We ran r2SCAN on tetragonal CaAu₆Si₂ (#123) and found that its unit-cell edge length a is 4.388 Å and its unit cell dimension c is 8.563 Å.
We ran PBEsol on a (100)-oriented orthorhombic Ti₂ZnAl₃ surface (#65) (3.8 Å thick film) and found that its electron work function is 4.13 eV.
We ran AM05 on monoclinic Cs₂AsP₂ (#12) and found that its formation energy from the elements is -0.44 eV atom⁻¹.
We ran r2SCAN+D3(BJ)-ATM on monoclinic HfPtSe₂Te₂ (#8) and found that its formation energy from the elements is -0.81 eV atom⁻¹.
When the (110) surface of Ca2MgWN4 (Pmn21) (9.5 Å film) is calculated with SCAN, the ionization potential is 3.69 eV.
We ran SevenNet-0 (machine-learned potential) on orthorhombic Pt₄SeS₃O₁₆ (#44) (remark: doubtful: it relaxed to a cell whose proportions differ from the given one's by over 8%) and found that its formation energy from the elements is -0.63 eV atom⁻¹.
We ran r2SCAN+rVV10 on Pt_La (q = 0) in monoclinic La₂NiPtO₆ (#12) (simulation box of 30 atoms) (remark: not the ground state; doubtful) and found that its total spin moment ms of the cell is 7 μB.
We ran PET-OMAD-S (machine-learned potential) on monoclinic LaY₃Au₄Ge₄ (#12) and found that its θD from elastic constants is 249.8 K.